DFT results

When Va_N^0 (site 1 of 6) in V2Nb3HfN6 [P3m1] (48 atoms per supercell) is calculated with r2SCAN+D3(BJ)-ATM+SOC, the average DOS within approximately ±0.4 eV of the Fermi level is 0.361 states/eV per atom. When La substituting for Ba (next to 2 Ga and 6 Pt) in Ba3Pt3Ga [P-1] (1 in 12) is calculated with r²SCAN, the average DOS within approximately ±0.4 eV of the Fermi level is 0.447 states/eV per atom.